compound, symmetry, system, method, result, experimental value
FePd (iron palladium), R-3m, "(0001)-plane biaxial strain: -3%, cell clamped out of plane", DFT (LDA), density of states within about 0.2 eV of the Fermi level 0.794 states/eV per atom; mean Fermi velocity 4.197 10⁵ m/s; spin polarisation near the Fermi level -46.88 %; largest spin moment on one atom 2.668 μB, "unstrained FePd (CuAu type, P4/mmm): ordered moment = 2.9 μB (for Fe, ordered state)"
rutile iridium(IV) oxide, -, -, DFT-PBEsol, density of states within about 0.2 eV of the Fermi level 0.473 states/eV per atom, -
zincblende gallium bismide, -, -, PBEsol+D3(BJ), density of states within about 0.2 eV of the Fermi level 0.083 states/eV per atom; shear modulus (Hill average) 21.87 GPa; Young's modulus (Hill average) 56.85 GPa; elastic constant C11 66.83 GPa; elastic constant C12 37.53 GPa; elastic constant C44 28.61 GPa, -
rocksalt yttrium monoarsenide, -, -, DFT-PBE, density of states within about 0.2 eV of the Fermi level 0.113 states/eV per atom, -
A15 trichromium silicide, -, -, DFT-PBEsol, density of states within about 0.2 eV of the Fermi level 0.666 states/eV per atom, -
TiNbAl₆, Cmmm, -, AM05, density of states within about 0.2 eV of the Fermi level 0.312 states/eV per atom, -
TaNbSe₃, P2₁/m, +1.5% uniaxial deformation along [010], DFT-PBE, "density of states within about 0.2 eV of the Fermi level 0.443 states/eV per atom; energy relative to the unstrained cell 1.214 meV/atom; uniaxial stress, positive in tension 1.611 GPa", -
CoPt₃Cu₃, Imm2, +1.5% isotropic strain within the (001) plane, DFT-PBE, density of states within about 0.2 eV of the Fermi level 1.150 states/eV per atom; spin polarisation near the Fermi level -42.55 %; largest spin moment on one atom 1.810 μB, -
CaTiCd4Sb4, P2/m, +2.4% uniaxial strain along [010], PW91, density of states within about 0.2 eV of the Fermi level 0.438 states/eV per atom; spin polarisation near the Fermi level 68.71 %; largest spin moment on one atom 1.344 μB, -
Ru₄IrNi₃, Fmm2, -3% isotropic strain within the (010) plane, DFT-r2SCAN, "density of states within about 0.2 eV of the Fermi level 1.297 states/eV per atom; energy relative to the unstrained cell 41.61 meV/atom; mean in-plane stress, positive in tension -17.87 GPa", -
RuNi, P3m1, -, SCAN, density of states within about 0.2 eV of the Fermi level 1.202 states/eV per atom, -
Al₄AsN₃, Cm, -, optB88-vdW, density of states within about 0.2 eV of the Fermi level 0.054 states/eV per atom, -